First-principles data

r²SCAN+rVV10 run on PdIrSe6 in P-1 finished: elastic constant (C24) = 1.5 GPa, elastic constant (C25) = -2.5 GPa, elastic constant (C26) = -4.3 GPa, elastic constant (C34) = -9.6 GPa, elastic constant (C35) = -22.2 GPa, elastic constant (C36) = -0.7 GPa
DFT-r2SCAN run on ErPdAl in Pnma finished: elastic constant (C44) = 66.1 GPa, elastic constant (C55) = 21.7 GPa, elastic constant (C66) = 34.1 GPa